{"compound": "orthorhombic intermetallic TiCo6Al6", "space_group": "Immm", "method": "EAM (force field)", "minimum optical phonon frequency ω_min at the Γ point (imaginary modes negative) [cm⁻¹]": -75.54}
{"compound": "trigonal RbZnInCl6 (rubidium zinc indium chloride)", "space_group": "P312", "method": "PBEsol+D3", "minimum optical phonon frequency ω_min at the Γ point (imaginary modes negative) [cm⁻¹]": 39.37}
{"compound": "Cd4GeTe5", "space_group": "R-3m", "method": "SevenNet-l3i5 (machine-learned potential)", "minimum optical phonon frequency ω_min at the Γ point (imaginary modes negative) [cm⁻¹]": -47.43}
{"compound": "LiNbRhTl", "space_group": "F-43m", "method": "BLYP", "minimum optical phonon frequency ω_min at the Γ point (imaginary modes negative) [cm⁻¹]": 132.7}
{"compound": "AgSc2AsSe2", "space_group": "I-4m2", "method": "DFT (PBEsol)", "minimum optical phonon frequency ω_min at the Γ point (imaginary modes negative) [cm⁻¹]": 17.02, "orientationally averaged electronic relative permittivity ε_r,∞": 8.043, "polarization-averaged long-wavelength refractive index": 2.836}
{"compound": "tetragonal intermetallic Ba3LaZn4", "space_group": "P4/mmm", "method": "PET-OMat-S (machine-learned potential)", "minimum optical phonon frequency ω_min at the Γ point (imaginary modes negative) [cm⁻¹]": 34.55}
{"compound": "PdNiInBi", "space_group": "P4mm", "method": "SevenNet-0 (machine-learned potential)", "minimum optical phonon frequency ω_min at the Γ point (imaginary modes negative) [cm⁻¹]": 31.41}
{"compound": "tetragonal intermetallic Fe2Ni9Cu", "space_group": "P4/mmm", "method": "EAM (force field)", "minimum optical phonon frequency ω_min at the Γ point (imaginary modes negative) [cm⁻¹]": 107.8}
{"compound": "orthorhombic intermetallic Co6RuNi", "space_group": "Pmm2", "method": "MACE-MPA-0 (machine-learned potential)", "minimum optical phonon frequency ω_min at the Γ point (imaginary modes negative) [cm⁻¹]": 106.2}
{"compound": "triclinic C4H5BrN2O", "space_group": "P-1", "system": "under an applied pressure of 3 GPa", "method": "r²SCAN+D3(BJ)", "minimum optical phonon frequency ω_min at the Γ point (imaginary modes negative) [cm⁻¹]": -61.31}
{"compound": "211 MAX phase Hf2AlC", "method": "optB88-vdW", "minimum optical phonon frequency ω_min at the Γ point (imaginary modes negative) [cm⁻¹]": 63.22}
{"compound": "tetragonal intermetallic Ir2CoNiAl4", "space_group": "P4mm", "method": "HSE06 hybrid DFT", "minimum optical phonon frequency ω_min at the Γ point (imaginary modes negative) [cm⁻¹]": 89.55}